orthorhombic Ta2LiRbO6 (space group Pmm2), +2% uniaxial strain along [100], other dimensions held
functional: PBE
remark: doubtful
harmonic average of the effective mass of holes over crystal directions: 1.969 mₑ